| Compound | Space group | System | Theory | Calculated bandgap [eV] |
|---|---|---|---|---|
| tetragonal Sc2AuIn | P4/mmm | under 2 GPa | TASK | 0.0 |